MGGAC predicts that a Bi-for-Te substitution (Bi_Te) in orthorhombic SrLaAgS2Te (No. 63) (25% Bi-doped) has a theoretical HOMO-LUMO gap of 0.000 eV.
DD-r2SCANH predicts that a Ge-for-Al substitution (Ge_Al) in tetragonal Al2SiTe (No. 122) (1-in-16 replacement) has a theoretical HOMO-LUMO gap of 0.000 eV.
HSE06 hybrid DFT gives orthorhombic In3AlN2P2 (No. 38) a theoretical HOMO-LUMO gap of 0.024 eV.
HSE06 hybrid DFT gives a neutral N vacancy (site 5 of 6) in Sc5Al3N8 (P4mm) (32-atom cell) a theoretical HOMO-LUMO gap of 0.000 eV.
PBEsol+U+SOC predicts that a Mn-for-Sn substitution (Mn_Sn) in rock-salt stannous telluride (No. 225) (1-in-16 replacement) has a theoretical HOMO-LUMO gap of 0.125 eV.
SOGGA gives a Sb-for-As substitution (Sb_As) (site 2 of 3) in monoclinic InAl5N3As3 (No. 8) (16.7% Sb-doped) a theoretical HOMO-LUMO gap of 0.000 eV.
HSE06 hybrid DFT gives neutral F at an interstitial site (F_i) in rhombohedral RaB2PbO6 (No. 148) (30-atom simulation cell) a theoretical HOMO-LUMO gap of 0.382 eV, a net magnetic moment of the simulation cell (spin only) of 1 μB and a highest spin moment of any atom of 0.218 μB.
MS-B86bl predicts that hexagonal-diamond germanium (No. 194) has a theoretical HOMO-LUMO gap of 0.000 eV.
r2SCAN+D4 predicts that a neutral N vacancy (next to 1 Ga and 3 Si) in Zn3Ga2Si3N8 (Cmm2) (32-atom cell) has a theoretical HOMO-LUMO gap of 0.000 eV.
HSE06 hybrid DFT gives a Ge-for-As substitution (Ge_As) in monoclinic LaAsP (No. 14) (12.5% Ge-doped) a theoretical HOMO-LUMO gap of 0.000 eV.
HSE06 hybrid DFT predicts that Ca2SnSe4 (Cmmm) has a theoretical HOMO-LUMO gap of 1.216 eV.
HSE06+D3(BJ) predicts that Ir substituting for Cu in CuC2N3 (Cmcm) (16.7% Ir) has a theoretical HOMO-LUMO gap of 1.031 eV, a net magnetic moment of the simulation cell (spin only) of 2 μB and a highest spin moment of any atom of 0.983 μB.
HSE12 predicts that an Ir-for-Ta substitution (Ir_Ta) (site 1 of 2) in triclinic bismuth orthotantalate (1-in-4 replacement) has a theoretical HOMO-LUMO gap of 2.056 eV, a net magnetic moment of the simulation cell (spin only) of 2 μB and a highest spin moment of any atom of 0.868 μB.
GGA-PBEsol predicts that a Co-for-Ga substitution (Co_Ga) (site 2 of 2) in beta-gallium sesquiselenide (No. 9) (1-in-12 replacement) has a theoretical HOMO-LUMO gap of 0.000 eV.
AM05 predicts that a C-for-N substitution (C_N) (next to 1 In, 3 Sc and 2 Y) in monoclinic YSc4InN6 (No. 6) (1-in-12 replacement) has a theoretical HOMO-LUMO gap of 0.000 eV.
GW (G0W0 from r2SCAN) gives a neutral vacancy on the N sublattice (V_N) (site 1 of 3) in rhombohedral Ga4Al2N5P (No. 146) (24-atom simulation cell) a theoretical HOMO-LUMO gap of 1.161 eV.